- ScSbS3 (#11): r2SCAN+rVV10 one-dimensional r.m.s. amplitude of vibration of scandium atoms at 0 K 0.048 Å, one-dimensional r.m.s. amplitude of vibration of antimony atoms at 0 K 0.040 Å, one-dimensional r.m.s. amplitude of vibration of sulfur atoms at 0 K 0.053 Å
- Hf6Ni16Si7 (Fm-3m): DFT (r2SCAN) one-dimensional r.m.s. amplitude of vibration of hafnium atoms at 0 K 0.029 Å, one-dimensional r.m.s. amplitude of vibration of nickel atoms at 0 K 0.039 Å, one-dimensional r.m.s. amplitude of vibration of silicon atoms at 0 K 0.045 Å
- MgCd3O4 (#215): DFT (r2SCAN) one-dimensional r.m.s. amplitude of vibration of magnesium atoms at 0 K 0.052 Å, one-dimensional r.m.s. amplitude of vibration of cadmium atoms at 0 K 0.042 Å, one-dimensional r.m.s. amplitude of vibration of oxygen atoms at 0 K 0.058 Å
- Ba2CaGa2P4 (#12): r2SCAN+rVV10 one-dimensional r.m.s. amplitude of vibration of barium atoms at 0 K 0.041 Å, one-dimensional r.m.s. amplitude of vibration of calcium atoms at 0 K 0.051 Å, one-dimensional r.m.s. amplitude of vibration of gallium atoms at 0 K 0.044 Å, one-dimensional r.m.s. amplitude of vibration of phosphorus atoms at 0 K 0.052 Å